Calculated properties

According to r2SCAN+rVV10, BaCa₂PbCl₈ [P2/m, no. 10] has a Ba 5p orbital occupancy per atom of 6.0, a mean energy of the filled barium 5p states measured from the valence band edge of -10.89 eV, a Pb 6s orbital occupancy per atom of 2.0, a mean energy of the filled lead 6s states measured from the valence band edge of -5.70 eV, a Pb 6p orbital occupancy per atom of 1.2 and a Cl 3p orbital occupancy per atom of 5.7. At the DFT (r2SCAN) level, K2RhH2F8 [P21/c] shows a F 2p orbital occupancy per atom of 5.6 and a mean energy of the filled fluorine 2p states measured from the valence band edge of -3.61 eV.